Simulation summary

1. quartz (silicon(IV) oxide) in P3221: DFT-PBEsol ΔE (vs. P41212 phase) 1.51 meV/atom
2. tetragonal germanium(IV) oxide in I41/amd: DFT (r2SCAN) (remark: doubtful: it includes the strain energy of another functional's geometry) ΔE (vs. P41212 phase) -16.58 meV/atom
3. SnF2 in Fm-3m: DFT-PBE (remark: doubtful) ΔE (vs. P41212 phase) 68.07 meV/atom